First-principles data

At the r2SCAN+rVV10 level, the ligand transfer F* + SiH2Cl2 → Cl* + SiH2FCl, which hands Cl to a top Li atom (originally bonded to 5 F) on (100) facet of LiF (1.18 nm² slab cell) (remark: the saddle may be that of another motion) shows a transition-state Bader charge of the reacting Li atom of 0.91 e, a transition-state Bader charge of the reacting F atom of -0.91 e, a transition-state Bader charge of the reacting Si atom of 2.98 e and a transition-state Bader charge of the reacting Cl atom of -0.80 e.